Calculated properties

| crystal | space group | case | theory | remark | result |
|---|---|---|---|---|---|
| otherwise H-covered Si(001)-2×1 | - | reaction GeH3SiH3(g) → GeH3* + SiH3* (dissociative adsorption) at neighbouring atoms of two dimers in one row (bare Si and bare Si), 2.36 nm² cell | r2SCAN+rVV10 | - | d(Ge–Si) at the TS (bond formed) 3.06 angstrom; R(Si-Si) in the transition-state geometry, new bond 2.65 angstrom; transition-state interatomic distance of the Ge–Si bond broken in the reaction 2.44 angstrom; lower bound on the size of the imaginary frequency along the reaction coordinate at the TS 139 cm-1 |
| Si0.5Ge0.5(100) in which every dimer has its Si capped by OH and its Ge by H, on alternate sides of the row | - | etch step (*GeH)(*Si)2Si(OH) + H2O(g) → (*Si)2Si(OH)2 + *GeH2 (H2O breaking the Si-Ge dimer bond), at a site where one Si atom starts bonded to O at 1.66, Si at 2.35, Si at 2.37, Ge at 2.47 Å, 1.22 nm² cell | r2SCAN+rVV10 | one random arrangement of the alloy | bond length of the newly formed Si–O bond in the product state 1.65 angstrom; bond length of the newly formed Ge–H bond in the product state 1.53 angstrom |
| GaAs | - | As–B defect pair (As_Ga–B_Ga), charge +1, spin 1/2, about Cs symmetry, nucleus: As with 1 B at 2.13 Å, 2 Ga at 2.51 Å and 1 As at 2.65 Å, with the most spin | DFT-HSE06 | - | CQ(⁷⁵As) 102 MHz; asymmetry parameter of the electric-field-gradient (EFG) tensor 0.24; spin density integrated over the atom's Voronoi cell 0.268 electrons; site-projected net spin of s character (PAW sphere) 0.016 electrons; spin-up minus spin-down p occupation in the atom's PAW sphere 0.141 electrons |
| ZrSi2 | Cmcm | dissolved K, rich limits set by the pure elements or spontaneous vacancies, ignoring other compounds | optB86b-vdW on r2SCAN geometries | the same calculation in r2SCAN missed its lab check | activation energy for Si-vacancy-mediated diffusion at equilibrium under Zr-rich conditions, referenced to the most stable site 0.74 eV; Si-rich equilibrium activation enthalpy of diffusion via V_Si, with its most stable site as the zero of energy 3.03 eV |
| InP | - | substitutional Cu impurity at the In site, net spin 1 μB at charge -1 and 0 μB at charge -2 | HSE06 + one-dimensional multiphonon theory | from an extrapolated curve; other routes probably dominate; such values missed their lab check badly, and real capture can be far faster | hole capture cross section by direct multiphonon emission at 300 K for the defect in charge state -2 3.9e-20 cm²; hole capture cross section by direct multiphonon emission at 150 K for the defect in charge state -2 4.9e-22 cm²; hole capture cross section by direct multiphonon emission at 450 K for the defect in charge state -2 9.9e-19 cm²; hole capture coefficient Cp at 300 K by direct multiphonon capture, initial charge state -2 5.5e-13 cm³/s; thermal activation energy of σp near 300 K, hole capture by the defect in charge state -2 0.20 eV |
| reactant complex (RC) for the ligand-exchange reaction Ga(C2H5)(CH3)2 + Zn(C2H5)2 → Ga(C2H5)2(CH3) + Zn(C2H5)(CH3) in the gas phase | - | singlet | r2SCAN-D4//ωB97X-D3(BJ) | not checked against measurements | enthalpy at 298 K with respect to the infinitely separated reactants -34.7 kJ/mol |
| amorphous form of Ga2O3 | - | Ga atom (bonded to 4 O; 3.55 Å from the defect) at interstitial H (charge -1; as H on metal; nearest metals Ga at 1.5 Å, Ga at 2.5 Å, Ga at 2.8 Å, Ga at 3.2 Å and Ga at 3.4 Å) | HSE06 on r2SCAN geometries | such values missed their lab check; a learned potential made the glass; usually not the lowest form at this charge | C_Q(⁷¹Ga) -5.9 MHz |
| initially bare Pd(111), after adsorbing 5.1 F per nm² | - | 0.79 nm² cell | r2SCAN+rVV10 | its electronic state is in doubt; r2SCAN+rVV10's magnetism here may be an artefact; this method missed its lab check on level shifts | WF 6.58 eV; ΔWF vs. unmodified surface 1.32 eV |